Calculated properties

## Al5P2As3 (space group R3m), Pb substituting for Al (site 3 of 5), 1 in 15
DFT (r2SCAN) results
remark: doubtful
cell spin magnetic moment: 0.250 μ_B
highest spin moment of any atom: 0.027 μ_B

## Hf3S5Se (space group P3m1, No. 156), Cl substituting for S (Cl(S)) (site 1 of 5), 1 in 20
r2SCAN+D3(BJ) results
remark: doubtful
cell spin magnetic moment: 0.140 μ_B
highest spin moment of any atom: 0.024 μ_B

## rutile titanium(IV) oxide (space group P42/mnm, No. 136), F substituting for O (F(O)), 1 in 16
DFT (PBEsol) results
remark: doubtful
cell spin magnetic moment: 0.268 μ_B
highest spin moment of any atom: 0.045 μ_B

## β-lithium orthophosphate (space group Pmn21, No. 31), neutral vacant Li site (Va(Li)) (site 1 of 2), 32-atom cell
PBE+D3(BJ) results
cell spin magnetic moment: 1 μ_B
highest spin moment of any atom: 0.105 μ_B